Computed values

| compound | space group | system | theory | remark | result |
|---|---|---|---|---|---|
| Cu2ZnTiS2Se2 | Ama2 | - | PBEsol+DMFT | - | largest lasting moment of a d shell in the paramagnet 0.374 μB; largest instantaneous moment of a d shell 1.526 μB; mass enhancement of the quasiparticles 1.317 |
| Co5PtNi2 | I4/mmm | - | HSEsol | doubtful: the run may have ended in a false, metastable or unconverged electronic or spin state | density of states within about 0.2 eV of the Fermi level 0.312 states/eV per atom; spin polarisation near the Fermi level -27.88 %; largest spin moment on one atom 2.164 μB |
| W3Co2Al3 | P-62m | on the lattice of Ti3Co2Al3 | LDA | - | density of states within about 0.2 eV of the Fermi level 0.815 states/eV per atom |
| VIr5 | Cmmm | - | MACE-MPA-0 (machine-learned potential) | - | bulk modulus 374 GPa |
| RhCu2Al4 | Cmmm | -2% biaxial strain in the (001) plane | r2SCAN | - | lattice constant a 5.957 Å; lattice constant b 7.931 Å; lattice constant c 4.118 Å; density 5.769 g/cm³; mean distance to the nearest neighbour 2.480 Å; shortest distance from Cu to its first shell of neighbours 2.480 Å |
| InGa3As3Sb | P3m1 | - | PBEsol | - | bulk modulus 59 GPa |
| Ag2ZnSiTe4 | I-42m | - | r2SCAN-L | doubtful: it includes the strain energy of another functional's geometry | formation energy -0.18 eV per atom |
| perovskite LaTiO3 | Pnma | - | PBEsol+DMFT | - | largest lasting moment of a d shell in the paramagnet 0.444 μB; largest instantaneous moment of a d shell 1.349 μB; mass enhancement of the quasiparticles 1.851 |